Simulation summary

Task: estimate the a collision-limit estimate on ωB97M-V//PBE0-D3(BJ) result for the gas-phase reaction [La(NHtBu)3]2 → 2 La(NHtBu)3 (remark: not checked against measurements).
Answer: log10 of an upper bound on the high-pressure rate constant in s⁻¹ (200 °C) -4.7, log10 of an upper bound on the high-pressure rate constant in s⁻¹ (300 °C) -0.4 and log10 of an upper bound on the high-pressure rate constant in s⁻¹ (400 °C) 2.7

Task: estimate the HSE result for C on As's site in free-standing monolayer arsenene (buckled honeycomb) (remark: such sites, shapes and spins missed their lab check).
Answer: net spin moment (charge -1) 0.0 μB, distance from the C atom to its nearest neighbour, As (charge -1) 1.93 Å and Bader charge of the C atom (charge -1) -1.26 e

Q: What does PBE0-D3(BJ)//ωB97X-D3(BJ) give for the gas-phase dissociative ionization e⁻ + AlMe2(dmp) → AlMe2 + dmp⁺ (rearranged) + 2 e⁻ (dmp: 3-dimethylaminopropyl) (remark: not checked against measurements)?
A: The thermochemical threshold energy at 0 K is 9.23 eV.

Q: What does r2SCAN+rVV10 give for wurtzite-structure GaN with 41.7% of its cation sites occupied by La (σ = 0, single SQS configuration, Ga28La20N48) (remark: not checked against measurements)?
A: The lattice constant a is 3.519 Å and the lattice constant c is 5.591 Å.

Q: What does DFT-LDA give for tetragonal (P42/nmc) HfO2 with V on 6.25% of the cation sites and N on 3.12% of the anion sites (stress-free, one quasi-random Hf30V2O62N2 cell) (remark: not checked against measurements)?
A: The calculated band gap (counting any defect levels) is 2.5 eV.

Q: What does optB88-vdW//r2SCAN+rVV10 give for the reaction O-H* + MoO2Br2 → O-MoOBr2(OH)* on model native oxide of Cu: Cu2O(100), bridging OH coverage 5.6 per nm² (lateral cell area: 1.43 nm²) (remark: r2SCAN+rVV10 missed its lab check on barriers; an electron probably moves on adsorption; its electronic state is in doubt)?
A: The activation barrier (from the adsorbed state) is 1.07 eV.

Task: estimate the r²SCAN result for H_i in β-gallia (space group C2/m) (charge +1, Cs symmetry, local vibrational mode: the 3rd highest of 3, a bend or wag of H across its bond to O).
Answer: share of the mode's kinetic energy (on the defect's H) 0.96 and share of the mode's kinetic energy (on an O 1.06 Å from the defect's H) 0.02

Task: estimate the r2SCAN+SOC result for BaMgGe (space group P4/nmm) (r2SCAN structure) (remark: its Fermi surface is small, so slight doping could change this greatly).
Answer: product ρλ of resistivity and mean free path (constant mean free path, along a) 145 ×10⁻¹⁶ Ω m², product ρλ of resistivity and mean free path (constant mean free path, along c) 300 ×10⁻¹⁶ Ω m² and product ρλ of resistivity and mean free path (constant mean free path, from the conductivity's mean over directions) 175 ×10⁻¹⁶ Ω m²

Task: estimate the HSE06 (partly with r2SCAN force constants) + T-matrix and Boltzmann transport result for As on In's site in ZnInGaO4 (space group R3m) (ordered model, charge +2, no free-carrier scattering, 1e20 defects/cm³, averaged over directions) (remark: the same calculation in r2SCAN missed its lab check on dopants that give free carriers; the defect's scattering is probably a little low; the real, disordered material conducts heat much less well; probably a little high, from the phonon mesh).
Answer: reduction of the lattice thermal conductivity at 300 K 14 % and added thermal resistivity at 300 K 6.7 m K/kW

Q: What does GGA-PBEsol give for perovskite SrTiO3 with 2 Y substituting for Ti and 1 O vacancy per 4 formula units (lowest in energy of the configurations tested, no applied stress, space group Pm, referred to pseudocubic axes a ≤ b ≤ c) (remark: not checked against measurements; omits the quantum motion that keeps real SrTiO3 non-polar; includes local shifts around the defects)?
A: The mean polar displacement of Ti along a is 0.033 Å, the mean polar displacement of Ti along b is 0.056 Å, the mean polar displacement of Ti along c is 0.000 Å and the ionic polarization from formal charges is 2.2 μC/cm².

Q: What does RPBE ΔSCF on r2SCAN+rVV10 geometries give for an O atom (bonded to C; one of 3 alike) of intact adsorbed Mo(CO)6 on pristine tungsten (110) substrate (surface coverage 0.88 nm⁻²) (remark: its lab check passed, but had no case like this; at best metastable, as a reacted form is lower; a charge-transfer final state, so the main line may lie higher)?
A: The core-level O 1s binding energy (from the Fermi level, calibrated to one measured line) is 532.74 eV.

Task: estimate the scalar-relativistic Hartree-Fock result for a pair of neutral Sb and Au atoms in vacuum (for the lowest-energy unrestricted determinant found) (remark: unlike r2SCAN's).
Answer: net number of unpaired spins (0.6 Å apart) 4

Q: What does HSE06 on r2SCAN geometries give for an O atom (bonded to 2 In, 1 Ga and 1 Zn; 2.83 Å from the defect) at interstitial H (charge -1; as H on metal; nearest metals Zn at 1.6 Å, In at 2.0 Å, Zn at 3.0 Å, Ga at 3.1 Å and Zn at 3.2 Å) in amorphous 5:1:6 indium-gallium-zinc oxide (remark: such values missed their lab check; a learned potential made the glass; usually not the lowest form at this charge)?
A: The quadrupole coupling C_Q of ¹⁷O is -3.18 MHz.

Q: What does ωB97M-V/C-PCM//B3LYP-D4 give for the aqueous cleavage of the Si-N bond of Si(CH2SiH3)(OH)2-NHSiH3 (a cluster model of SiCN) by HF (3 further explicit waters, etchant at 1 mol/L, associative path) (remark: this method missed its lab check; ωB97M-V's Si-N barriers are far below those from measured etch rates)?
A: The Gibbs energy barrier at 25 °C (largest rise from the reactants or any minimum reached first) is 59.3 kJ/mol and the log10 of the Eyring rate per bond in s⁻¹ (25 °C, 1 mol/L of etchant) is 2.4.

Q: What does HSE06 on r2SCAN+rVV10 geometries give for polar orthorhombic (Pca21) ZrO2 with Fe on 6.25% of the cation sites and compensating vacancies on 1.56% of the O sites (stress-free, one quasi-random Zr30Fe2O63 cell, uniform polarization reversal through the tetragonal structure)?
A: The calculated band gap (at the transition state) is 4.0 eV.

Task: estimate the rev-vdW-DF2//r2SCAN+rVV10 result for WF6 on the bare InP(110) surface (0.68 intact molecules per nm²) (remark: the same calculation in r2SCAN+rVV10 missed its lab check).
Answer: adsorption energy (negative if bound) -0.57 eV